First-principles data

K3CsS2 (P-4m2, #115) / PBEsol / formation energy -1.06 eV/atom
Ti2Cu3 (I4/mmm), +1.5% shear strain between [001] and [100] / EAM (force field) / E_strained − E_unstrained 0.785 meV atom⁻¹ / tangential stress 1.210 GPa
Ga2Mn (P4/mmm, #123) / PET-OMat-S (machine-learned potential) / C44 62.06 GPa / Poisson's ratio (Voigt–Reuss–Hill average) 0.220 / polycrystalline longitudinal elastic wave velocity vl 5.346 km s⁻¹ / vt (polycrystal) 3.202 km s⁻¹ / ΘD (elastic) 417.6 K
BiBaK (F-43m, #216) / PBEsol / effective mass of electrons 0.18 m_e